DFT results

[PET-MAD-S 1.6+D3(BJ) (machine-learned potential)] monoclinic GaAlAs2 (space group Cm, No. 8), Cm ordered phase: energy relative to the P1 order = -1.148 meV/atom
[PBE+D3] monoclinic InGaSb2 (space group Cm, No. 8), R3m ordered phase (remark: doubtful: it includes the strain energy of another functional's geometry): energy relative to the P1 order = 8.326 meV/atom